Simulation summary

Q: What does DFT (r2SCAN) give for an Os3W gate on a-Al2O3 (remark: a learned potential made the glass)?
A: The metal work function after separation from the dielectric is 4.678 eV and the W_sep (unrelaxed) is 2.053 J/m^2.

Task: estimate the DFT (r2SCAN) result for a HfNi gate on a-ZrO2 (remark: a learned potential made the glass).
Answer: metal work function after separation from the dielectric 3.729 eV and W_sep (unrelaxed) 3.710 J/m^2

Q: What does DFT (r2SCAN) give for a crystalline WYN2 gate on a-HfO2, with 4.5 interfacial O atoms per nm² (remark: a learned potential made the glass)?
A: The metal work function after separation from the dielectric is 3.912 eV.

Task: estimate the DFT (r2SCAN) result for a crystalline ZrN gate on a-Al2O3, with 4.5 interfacial O atoms per nm² (remark: a learned potential made the glass).
Answer: metal work function after separation from the dielectric 5.164 eV

Task: estimate the DFT (r2SCAN) result for a ScTi gate on a-Al2O3 (remark: a learned potential made the glass).
Answer: metal work function after separation from the dielectric 3.127 eV and W_sep (unrelaxed) 4.586 J/m^2

Task: estimate the DFT (r2SCAN) result for a Ru3Zr gate on a-HfSiO4 (remark: a learned potential made the glass).
Answer: metal work function after separation from the dielectric 3.719 eV and W_sep (unrelaxed) 1.909 J/m^2

Task: estimate the DFT (r2SCAN) result for crystalline NbN on amorphous HfO2 with 4.5 O/nm² between them (remark: a learned potential made the glass).
Answer: metal work function after separation from the dielectric 6.138 eV

Q: What does DFT (r2SCAN) give for a Ta3Ti gate on a-Al2O3 (remark: a learned potential made the glass)?
A: The metal work function after separation from the dielectric is 3.649 eV and the W_sep (unrelaxed) is 3.473 J/m^2.

Q: What does DFT (r2SCAN) give for an AgPt gate on a-Al2O3 (remark: a learned potential made the glass)?
A: The metal work function after separation from the dielectric is 4.198 eV and the W_sep (unrelaxed) is 0.745 J/m^2.

Q: What does DFT (r2SCAN) give for a crystalline Nb3AlN4 gate on a-Al2O3, with 2 interfacial O atoms per nm² (remark: a learned potential made the glass)?
A: The metal work function after separation from the dielectric is 4.490 eV and the W_sep (unrelaxed) is 3.330 J/m^2.

Task: estimate the DFT (r2SCAN) result for crystalline W on amorphous ZrO2 with 7 O/nm² between them (remark: a learned potential made the glass).
Answer: metal work function after separation from the dielectric 5.654 eV and W_sep (unrelaxed) 3.057 J/m^2

Q: What does DFT (r2SCAN) give for a PbRu gate on a-HfO2 (remark: a learned potential made the glass)?
A: The metal work function after separation from the dielectric is 3.911 eV and the W_sep (unrelaxed) is 0.319 J/m^2.

Q: What does DFT (r2SCAN) give for TiV on amorphous ZrO2 (remark: a learned potential made the glass)?
A: The metal work function after separation from the dielectric is 3.693 eV and the W_sep (unrelaxed) is 4.397 J/m^2.

Task: estimate the DFT (r2SCAN) result for a largely disordered CaIr gate on a-HfSiO4 (remark: a learned potential made the glass).
Answer: metal work function after separation from the dielectric 2.759 eV and W_sep (unrelaxed) 2.928 J/m^2

Task: estimate the DFT (r2SCAN) result for a crystalline TaZrN2 gate on a-HfO2, with 2 interfacial O atoms per nm² (remark: a learned potential made the glass).
Answer: metal work function after separation from the dielectric 5.529 eV and W_sep (unrelaxed) 2.433 J/m^2

Task: estimate the DFT (r2SCAN) result for Ta3Sc on amorphous Al2O3 (remark: a learned potential made the glass).
Answer: metal work function after separation from the dielectric 3.148 eV and W_sep (unrelaxed) 3.745 J/m^2

Q: What does DFT (r2SCAN) give for a FeTi gate on a-Al2O3 (remark: a learned potential made the glass)?
A: The metal work function after separation from the dielectric is 3.319 eV and the W_sep (unrelaxed) is 3.143 J/m^2.

Task: estimate the DFT (r2SCAN) result for a PtZr gate on a-Al2O3 (remark: a learned potential made the glass).
Answer: metal work function after separation from the dielectric 3.364 eV and W_sep (unrelaxed) 2.875 J/m^2

Task: estimate the DFT (r2SCAN) result for a crystalline Zr3HfN4 gate on a-HfO2, with 7 interfacial O atoms per nm² (remark: a learned potential made the glass).
Answer: metal work function after separation from the dielectric 5.036 eV

Q: What does DFT (r2SCAN) give for an Ag3Ru gate on a-Al2O3 (remark: a learned potential made the glass)?
A: The metal work function after separation from the dielectric is 4.212 eV and the W_sep (unrelaxed) is 0.551 J/m^2.

Q: What does DFT (r2SCAN) give for a crystalline HfV gate on a-HfSiO4, with 2 interfacial O atoms per nm² (remark: a learned potential made the glass)?
A: The metal work function after separation from the dielectric is 3.750 eV and the W_sep (unrelaxed) is 2.598 J/m^2.

Q: What does DFT (r2SCAN) give for crystalline Mo3TaC4 on amorphous HfSiO4 with 4.5 O/nm² between them (remark: a learned potential made the glass)?
A: The metal work function after separation from the dielectric is 5.301 eV.

Task: estimate the DFT (r2SCAN) result for a crystalline NbZr gate on a-HfO2, with 2 interfacial O atoms per nm² (remark: a learned potential made the glass).
Answer: metal work function after separation from the dielectric 3.414 eV and W_sep (unrelaxed) 2.935 J/m^2

Q: What does DFT (r2SCAN) give for Ni3Co on amorphous HfSiO4 (remark: a learned potential made the glass)?
A: The metal work function after separation from the dielectric is 4.378 eV and the W_sep (unrelaxed) is 1.151 J/m^2.